Simulation summary

Within rev-vdW-DF2, the loss of one B atom from adsorbed BBB to the Ir(111) surface, leaving B2* and B* (remark: not checked against measurements) is found to have a reaction energy E_rxn, non-interacting separate adsorbates of -0.12 eV.
Within harmonic transition-state theory on r2SCAN+rVV10//rev-vdW-DF2, SiClF* → SiCl* + F* on Si/Ti-terminated Ti5Si3(0001) (remark: the same calculation in rev-vdW-DF2 missed its lab check on barriers; run without spin, with rev-vdW-DF2's change with spin added; the program warned about an electronic state; the barrier may be too low, as DFT didn't follow the whole path) is found to have a log10 of the forward rate coefficient in s⁻¹ at 200 °C of 8.3, a log10 of the forward rate coefficient in s⁻¹ at 300 °C of 9.2, a log10 of the forward rate coefficient in s⁻¹ at 400 °C of 9.8 and a log10 of the site-normalized backward rate constant in s⁻¹ at unit coverages, 300 °C of 2.9.
Within r2SCAN, Ta [Im-3m] (uniaxial tension along [111] superimposed on a constant hydrostatic tensile stress of 2 GPa, other stress components relaxed, stress and strain relative to the hydrostatic state) (remark: the structure may change to another form before the highest stress) is found to have a lowest vibrational frequency of a small supercell strained 10% in tension (rigid translations removed, imaginary shown as negative) of 0.54 THz and a lowest vibrational frequency of a small supercell strained 17.5% in tension (rigid translations removed, imaginary shown as negative) of 0.96 THz.
Within scalar-relativistic r2SCAN, an isolated pair of neutral Kr and Tl atoms (lowest electronic state found, the interaction energy over the bare nuclei's repulsion) (remark: not checked against measurements; lacks spin-orbit coupling, which matters here) is found to have a Coulomb screening factor for atoms 1.1 Å apart of 0.00445, a Coulomb screening factor for atoms 1.2 Å apart of 0.00322, a Coulomb screening factor for atoms 1.3 Å apart of 0.00237, a Coulomb screening factor for atoms 1.4 Å apart of 0.00175, a Coulomb screening factor for atoms 1.5 Å apart of 0.00131 and a Coulomb screening factor for atoms 1.6 Å apart of 0.000976.
Within RPBE, Al vacancy in CuAl2 [I4/mcm] (remark: the same calculation in r2SCAN missed its lab check on diffusion in compounds) is found to have an Em in the basal plane of 0.54 eV, an activation energy for diffusion in the basal plane (formation + migration), stoichiometric crystal at 300 °C of 1.68 eV, an Em along c of 0.54 eV and a c-axis diffusion activation energy Q, E_f + Em, stoichiometric composition at 300 °C of 1.68 eV.
Interstitial Rh in RhSi (rhodium silicide) [Pnma] was studied in r2SCAN (remark: not checked against measurements), where its migration volume ΔVm along [010] equals -1.1 Å3, its harmonic transition state theory (hTST) attempt frequency for jumps along b equals 5.4 THz and its unstable-mode frequency (magnitude) at the saddle point for diffusion along the b axis equals 2.0 THz.
An In atom (bonded to 5 O; 3.42 Å from the defect) at an O vacancy (charge +2; the missing O was bonded to 1 In, 1 Ga and 1 Zn; nearest metals Zn at 2.3 Å, In at 2.6 Å, Ga at 2.7 Å, Zn at 3.2 Å and In at 3.4 Å) in amorphous-phase InGaZnO4 was studied in r2SCAN (remark: not checked against measurements; a learned potential made the glass; without the cell's charged background, about 0.2 eV higher per unit of positive charge; with the core hole its sign may differ), where its In 1s binding energy shift in the initial-state approximation, relative to the In mean in the pristine film equals 0.05 eV and its initial-state ΔBE(In 1s) vs. the same atom without the defect equals 0.16 eV.
Within ωB97M-V//ωB97X-D3(BJ), gas-phase bond cleavage in RhS2⁻ yielding RhS + S⁻ (remark: not checked against measurements; unsure, as CCSD(T) disagrees; a ground state's spin is unsure; spin-contaminated; lacks the spin-orbit correction) is found to have a reaction energy for dissociation at 0 K of 3.68 eV.
a single Ir adatom on two layers of pseudomorphic Ir on Ru(0001) was studied in PBEsol (remark: the same calculation in r2SCAN+rVV10 missed its lab check on metal adatoms; the added element's arrangement is assumed), where its E_ads (vs. isolated atom, negative = bound) equals -6.376 eV.
Within RPBE//rev-vdW-DF2, the reaction Ta(N(CH3)2)2* → Ta(N(CH3)2)* + N(CH3)2* on N-terminated ε-TaN(10-11) is found to have a reaction barrier measured from the adsorbed reactant of 1.01 eV.
Within HSE06 ΔSCF on r2SCAN geometries, the O atom (of those within 4 Å) whose 1s level changes most at an O vacancy holding two H (charge 0) in amorphous indium gallium zinc oxide with an atomic ratio of In:Ga:Zn = 1:3:6 (remark: not checked against measurements; a learned potential made the glass; some sites include a lasting rearrangement of the glass) is found to have an avg. ΔBE(O 1s) (4 sites, vs. mean O BE of the defect-free film) of 0.07 eV, an O 1s chemical shift with respect to the average O 1s binding energy in the defect-free film, lowest of 4 sites of -0.62 eV, a XPS binding-energy shift of O 1s from the oxygen average in the defect-free film (highest value among 4 sites) of 0.67 eV and a site-to-site variation (1σ) in the O 1s core-level shift across 4 sites of 0.55 eV.
a Pbcn Hf0.5Zr0.5O2 (011) slab in vacuum (8 cation layers) (pristine surface, alternating planes of hafnium and zirconium, indexed using lattice parameters 4.9, 5.7 and 5.2 Å) was studied in one-shot HSE06 on r2SCAN+rVV10 orbitals and geometries (remark: this method missed its lab check; the k-mesh can miss a band edge), where its bulk-referenced ionization potential on the side with the higher vacuum level equals 8.75 eV and its E_vac − E_VBM(bulk) on the side with the lower vacuum level equals 8.47 eV.
Within r2SCAN-D4//ωB97X-D3(BJ), the gas-phase dissociative ionization e⁻ + TeMe(NHMe) → TeMe⁺ + NHMe + 2 e⁻ (remark: not checked against measurements) is found to have a thermodynamic threshold (T = 0 K) of 10.04 eV.
Within RPBE//r2SCAN+rVV10, the reaction AsH3(g) → AsH2* + H* (dissociative adsorption; AsH2 goes to the Al atom and H to the As atom) at two bonded surface atoms (bare Al and bare As) on clean AlAs(110) surface (1.36 nm² surface cell) (remark: r2SCAN+rVV10 missed its lab check on barriers; a higher saddle may lie on the way) is found to have an activation barrier relative to the adsorbed state of 1.01 eV, an ETS − E(separated reactants) of 0.78 eV and an energy barrier of the reverse step of 0.51 eV.
Within r2SCAN on r2SCAN+rVV10 geometries, a C atom (bonded to H, N and C; one of 2 alike) of intact adsorbed pyridine on clean (001)-oriented monoclinic HfO2 surface (adsorption density 0.95 nm⁻²) (remark: the surface is metastable, as it has a lower form; a bond of the surface opens) is found to have a ground-state q_Bader(C) of 0.41 e, a final-state partial charge on C from Bader analysis, including the charge of the core hole of -0.70 e, a core-hole-induced increase in the adsorbate's Bader electron count (overestimates CT) of 0.15 and a highest minus lowest initial-state C 1s core-level shift (CLS) among like atoms of 0.19 eV.
HfCl4 adsorbed on a full inhibitor layer of butanal (bound by butanal → C4H7O* + H*; 3.8 per nm²) on bare C54-phase TiSi2(001) (1.57 nm² supercell) was studied in transition-state theory on rev-vdW-DF2//r2SCAN+rVV10 (remark: not checked against measurements; the inhibitors move aside, over an unknown barrier; the slab has a lower form; with estimated vibrations), where its Arrhenius Ea for molecular desorption at 250 °C equals 1.24 eV, its 150 °C rate constant for desorption as the intact molecule, as log10(k/s⁻¹) equals 2.8, its 250 °C rate constant for desorption as the intact molecule, as log10(k/s⁻¹) equals 5.7 and its 350 °C rate constant for desorption as the intact molecule, as log10(k/s⁻¹) equals 7.6.
Within CCSD(T)//ωB97X-D3(BJ), the GeH(NH3)⁺ + H + 2e⁻ channel in electron ionization of gaseous GeH2(NH3) (remark: not checked against measurements) is found to have a thermodynamic threshold (T = 0 K) of 9.35 eV.
Within r2SCAN, W-substituted In2O3 (Ia-3, 3.12% of In atoms replaced, dopant density 9.5×10²⁰ cm⁻³) (periodic array of neutral dopants, site beside 6 O, at the undoped r2SCAN lattice, second-lowest competing form, moved to the site beside 6 O, site symmetry -3) (remark: not checked against measurements) is found to have an energy relative to the preferred form with site symmetry 2 of 0.66 eV, an average distance from W to its nearest neighbors of 2.003 angstrom and a deviation of the tungsten position from the ideal site of 0.00 angstrom.
Within HSE06 on r2SCAN geometries, GaAs (F-43m) with Be on 3.7% of the Ga sites (8.1×10²⁰ cm⁻³) (periodic array of neutral dopants, at the undoped r2SCAN lattice, no spin-orbit coupling) (remark: not checked against measurements) is found to have a Fermi level position below the valence band maximum of 0.260 eV and a CBM position above EF of 1.569 eV.
The reaction O-Sn(NMe2)3* + NH3 → O-Sn(NH2)(NMe2)2* + HNMe2 (co-reactant's ligand exchange; following O-H* + Sn(NMe2)4 → O-Sn(NMe2)3* + HNMe2; the grafted Sn is bonded to one O of the surface) on SiO2(101) surface (α-cristobalite) bearing 4.9 OH/nm² as single silanols (1.63 nm² surface cell) was studied in ωB97M-V//r2SCAN+rVV10 (remark: not checked against measurements), where its pre-reaction adsorption energy, negative when bound equals -0.68 eV, its net reaction energy including product desorption, from separated reactants to separated products equals 0.01 eV, its reaction energy ΔE, separated reactants → separated products, at the most favorable site found equals -0.08 eV, its energy of reaction from isolated reactants to adsorbed products, before any product desorbs equals -0.85 eV and its energy required to desorb the gaseous product equals 0.87 eV.
Within RPBE + a Boltzmann size-effect model, L12 Ir3Ta [Pm-3m] (single-crystalline, specularity parameter p = 0, average over crystal orientations) (remark: not checked against measurements; its bulk resistivity comes from a calculation that missed its lab check) is found to have a film resistivity ρ at t = 5 nm, T = 295 K of 21.6 micro-ohm cm, a film resistivity ρ at t = 10 nm, T = 295 K of 15.7 micro-ohm cm, a film resistivity ρ at t = 20 nm, T = 295 K of 12.4 micro-ohm cm and a film resistivity ρ at t = 50 nm, T = 295 K of 10.2 micro-ohm cm.
Within RPBE//rev-vdW-DF2, adsorbed layer of Br atoms on Si-terminated Mo5Si3(110) (surface cell area 1.01 nm²) (remark: not checked against measurements) is found to have an average formation energy per adsorbate at a coverage of 1.0 nm⁻², relative to gas-phase Br2 of -1.78 eV, an average formation energy per adsorbate at a coverage of 2.0 nm⁻², relative to gas-phase Br2 of -1.75 eV, an average formation energy per adsorbate at a coverage of 3.0 nm⁻², relative to gas-phase Br2 of -1.72 eV, an average formation energy per adsorbate at a coverage of 5.0 nm⁻², relative to gas-phase Br2 of -1.54 eV, an average formation energy per adsorbate at a coverage of 6.0 nm⁻², relative to gas-phase Br2 of -1.48 eV and an average formation energy per adsorbate at a coverage of 7.0 nm⁻², relative to gas-phase Br2 of -1.37 eV.
an isolated pair of neutral As and Zr atoms (lowest electronic state found, head-on collision, by centre-of-mass energy) was studied in scalar-relativistic MP2 (remark: not checked against measurements), where its distance of closest approach at 1000 eV equals 0.619 angstrom and its distance of closest approach at 3000 eV equals 0.440 angstrom.
The reaction SiMe2(NMe2)2 → SiMe2(NMe2)* + NMe2* (SiMe2(NMe2)2 = bis(dimethylamino)dimethylsilane) on amorphous TiO2 with 4.1 OH/nm² (1.46 nm² supercell) was studied in rev-vdW-DF2//r2SCAN+rVV10 (remark: not checked against measurements; one patch of a glass that a learned potential made), where its reaction energy to the adsorbed products relative to the separated reactants (annealed surface) equals -1.23 eV.